At the r2SCAN level, Ba3In9Bi2 (space group Immm) shows a bulk elastic modulus of 38 GPa.
At the r2SCAN level, MgMoPt₆ (space group P4/mmm, tetragonal) shows a single-crystal elastic constant C11 of 343 GPa, a single-crystal elastic constant C12 of 191 GPa, a single-crystal elastic constant C13 of 188 GPa, a single-crystal elastic constant C33 of 332 GPa, a single-crystal elastic constant C44 of 124 GPa and a single-crystal elastic constant C66 of 133 GPa.
At the r2SCAN level, TiTa₂Mo (space group P4/mmm, tetragonal) shows a ρ × λ (worst axis) of 15.0 ×10⁻¹⁶ Ω m².
At the r2SCAN level, Na₄SnO₃ (space group Cc, monoclinic) shows a bandgap pressure coefficient αP of 5.2 meV/GPa, a theoretical derivative of the band gap with respect to ln V of -0.20 eV, a theoretical change in the smallest direct energy gap per unit volumetric strain of -0.57 eV and a K of 38.5 GPa.